{"formula": "Mg₂CdZnO₄", "sg": "#115", "case": "+3% biaxial strain parallel to (001)", "xc": "GGA-PBEsol", "elastic strain energy [meV atom⁻¹]": 4.720, "average in-plane normal stress (+ tensile, − compressive) [GPa]": 1.901}